## CaGe2O5 in P-1
DFT-HSE06 results
energy at which optical absorption first reaches 10 per micrometre: 5.721 eV
R at 589 nm: 9.434 %
n(589 nm): 1.887
k (589 nm): 0.000
n(193 nm): 2.229
k (193 nm): 0.260

## BaLuCuS3 in Cmcm
DFT-PBEsol results
energy at which optical absorption first reaches 10 per micrometre: 2.956 eV
R at 589 nm: 26.15 %
n(589 nm): 3.088
k (589 nm): 0.120
n(193 nm): 2.253
k (193 nm): 1.673

## RuOs2P12 in P-1
DFT-PBEsol results
energy at which optical absorption first reaches 10 per micrometre: 1.872 eV
R at 589 nm: 46.29 %
n(589 nm): 5.117
k (589 nm): 0.831
n(193 nm): 1.946
k (193 nm): 3.138

## Sr4SnPbS6 in C2
SCAN+rVV10 results
energy at which optical absorption first reaches 10 per micrometre: 2.607 eV
R at 589 nm: 25.08 %
n(589 nm): 3.006
k (589 nm): 0.000
n(193 nm): 1.603
k (193 nm): 1.371